DFT results

With PBEsol on rescaled r²SCAN geometries, we obtain for an unsupported Ø 0.61 nm nanowire with [010] axial orientation, made of orthorhombic Ru2Si (space group Pnma) (9-atom Ru6Si3 repeat unit, axial transport at 300 K) (remark: not checked against measurements) a ballistic conductance G_b of 3.24 G₀, an area-normalized ballistic conductance of 0.867 ×10¹⁵ S/m², a ratio of ballistic conductance per cross-sectional area to that of the bulk of 1.15, a σ/σ_bulk (same constant τ) of 0.778 and a majority-spin fraction of the ballistic conductance of 50 %.